Crystal; Space group; Functional; Result
Mg2Mn3VS8; C2/m; r2SCAN; "absolute value of the nuclear quadrupole coupling constant of vanadium 7.27 MHz; position of the highest-frequency peak in the vanadium NQR spectrum 1.49 MHz"
ZrPdZn2; Pmmn; r2SCAN; "absolute value of the nuclear quadrupole coupling constant of palladium 75.3 MHz; position of the highest-frequency peak in the palladium NQR spectrum 21.0 MHz; Zn-site Vzz 1.22 ×10²¹ V/m²; EFG asymmetry (Zn) 0.81; absolute value of the nuclear quadrupole coupling constant of zinc 3.60 MHz; position of the highest-frequency peak in the zinc NQR spectrum 0.982 MHz"
Y3RhIr2In3; P-62m; r2SCAN; "absolute value of the nuclear quadrupole coupling constant of indium 53.2 MHz; position of the highest-frequency peak in the indium NQR spectrum 8.67 MHz"
RbCd4As2P; R-3m; r²SCAN+rVV10; "absolute value of the nuclear quadrupole coupling constant of arsenic 28.1 MHz; position of the highest-frequency peak in the arsenic NQR spectrum 14.1 MHz; P-site Vzz -3.64 ×10²¹ V/m²; EFG asymmetry (P) 0.00"
Cs2Pd2UTe4; C2/m; r²SCAN+rVV10; "absolute value of the nuclear quadrupole coupling constant of palladium 99.6 MHz; position of the highest-frequency peak in the palladium NQR spectrum 26.9 MHz"
Ni14CuIn; Amm2; r2SCAN; "absolute value of the nuclear quadrupole coupling constant of indium 61.8 MHz; position of the highest-frequency peak in the indium NQR spectrum 10.3 MHz"
Ac2BiN; P4/nmm; r²SCAN+rVV10; "absolute value of the nuclear quadrupole coupling constant of nitrogen 0.712 MHz; position of the highest-frequency peak in the nitrogen NQR spectrum 0.534 MHz"
tetragonal molybdenum monoboride; -; r2SCAN; "absolute value of the nuclear quadrupole coupling constant of boron 0.267 MHz; position of the highest-frequency peak in the boron NQR spectrum 0.134 MHz"
BaCu4SbP2; P4/mmm; r2SCAN; "absolute value of the nuclear quadrupole coupling constant of copper 22.5 MHz; position of the highest-frequency peak in the copper NQR spectrum 11.2 MHz; Sb-site Vzz -1.67 ×10²¹ V/m²; EFG asymmetry (Sb) 0.00; absolute value of the nuclear quadrupole coupling constant of antimony 21.9 MHz; position of the highest-frequency peak in the antimony NQR spectrum 6.58 MHz"
CsCuZrBr6; C2; r²SCAN+rVV10; "absolute value of the nuclear quadrupole coupling constant of copper 12.8 MHz; position of the highest-frequency peak in the copper NQR spectrum 6.86 MHz; Zr-site Vzz -4.51 ×10²¹ V/m²; EFG asymmetry (Zr) 0.73; absolute value of the nuclear quadrupole coupling constant of zirconium 19.2 MHz; position of the highest-frequency peak in the zirconium NQR spectrum 5.31 MHz"
Hf3Zr2Mn; Cmmm; r2SCAN; "absolute value of the nuclear quadrupole coupling constant of manganese 22.5 MHz; position of the highest-frequency peak in the manganese NQR spectrum 6.73 MHz"
BaMgPd2Zn2; P-3m1; r2SCAN; "absolute value of the nuclear quadrupole coupling constant of magnesium 4.64 MHz; position of the highest-frequency peak in the magnesium NQR spectrum 1.39 MHz; Pd-site Vzz 3.33 ×10²¹ V/m²; EFG asymmetry (Pd) 0.00; absolute value of the nuclear quadrupole coupling constant of palladium 53.1 MHz; position of the highest-frequency peak in the palladium NQR spectrum 15.9 MHz"
Sc8PdIn3; P63mc; r2SCAN; "absolute value of the nuclear quadrupole coupling constant of indium 84.3 MHz; position of the highest-frequency peak in the indium NQR spectrum 13.5 MHz"
HfZrAu2Ga2; P-6m2; r2SCAN; "absolute value of the nuclear quadrupole coupling constant of zirconium 27.8 MHz; position of the highest-frequency peak in the zirconium NQR spectrum 8.34 MHz; Ga-site Vzz 7.60 ×10²¹ V/m²; EFG asymmetry (Ga) 0.00; absolute value of the nuclear quadrupole coupling constant of gallium 31.4 MHz; position of the highest-frequency peak in the gallium NQR spectrum 15.7 MHz"
MnSc2ZrS6; R3; r2SCAN; "absolute value of the nuclear quadrupole coupling constant of zirconium 1.77 MHz; position of the highest-frequency peak in the zirconium NQR spectrum 0.532 MHz"
BaNiPuO6; C2/c; r²SCAN+U; "absolute value of the nuclear quadrupole coupling constant of nickel 11.9 MHz; position of the highest-frequency peak in the nickel NQR spectrum 5.97 MHz"